Simulation summary

With r2SCAN, we obtain for Sc2VC2 (space group C2/c) a plasma frequency of 2.52 eV, a rms Fermi velocity of 2.74 ×10⁵ m/s, a resistivity times mean free path of 22.2 ×10⁻¹⁶ Ω m², a lowest plasma frequency of 2.21 eV, a highest plasma frequency of 3.02 eV and a resistivity times mean free path along best axis of 16.0 ×10⁻¹⁶ Ω m². With r2SCAN, we obtain for Ta₄Nb₃Ru (space group P4/mmm, No. 123) a plasma frequency of 6.26 eV, a rms Fermi velocity of 5.27 ×10⁵ m/s, a resistivity times mean free path of 7.18 ×10⁻¹⁶ Ω m², a lowest plasma frequency of 4.00 eV, a highest plasma frequency of 7.13 eV and a resistivity times mean free path along best axis of 5.54 ×10⁻¹⁶ Ω m². With r2SCAN, we obtain for TbPdSb (space group P63/mmc) a plasma frequency of 1.83 eV, a rms Fermi velocity of 2.81 ×10⁵ m/s, a resistivity times mean free path of 58.3 ×10⁻¹⁶ Ω m², a lowest plasma frequency of 1.24 eV, a highest plasma frequency of 2.06 eV and a resistivity times mean free path along best axis of 49.9 ×10⁻¹⁶ Ω m². With r2SCAN, we obtain for Y₂Ni₃P₄ (space group P4̄m2, No. 115) a plasma frequency of 3.42 eV, a rms Fermi velocity of 4.57 ×10⁵ m/s, a resistivity times mean free path of 20.5 ×10⁻¹⁶ Ω m², a lowest plasma frequency of 2.63 eV, a highest plasma frequency of 3.76 eV and a resistivity times mean free path along best axis of 17.7 ×10⁻¹⁶ Ω m².